Simulation summary

| compound | space group | method | result | experiment |
|---|---|---|---|---|
| wurtzite zinc monoselenide | P6₃mc | r²SCAN+rVV10 | mass per unit volume 5.32 g/cm^3; energy relative to competing phases -490 meV/atom; cohesive energy 3.00 eV per atom | density 5.26 g/cm³ (wurtzite, 300 K); ZnSe (F-43m): cohesive energy 2.58 eV per atom (heats of formation) |
| Sr2LaAl2O7 | I4/mmm | r2SCAN meta-GGA | mass per unit volume 5.54 g/cm^3; energy relative to competing phases 33 meV/atom; cohesive energy 6.09 eV per atom; DOS at the Fermi level 0.45 per eV per atom | - |
| trigonal NaSbTe₂ | P3̄m1 | r²SCAN+rVV10 | mass per unit volume 5.32 g/cm^3; energy relative to competing phases 9 meV/atom; cohesive energy 2.74 eV per atom | NaSbTe2 (cubic, Fm-3m): density 5.24 g/cm³ (X-ray density, metastable, quenched) |
| orthorhombic barium metaniobate(010) surface | C222₁ | r2SCAN meta-GGA | surface energy per unit area 1.0 J m-2 | - |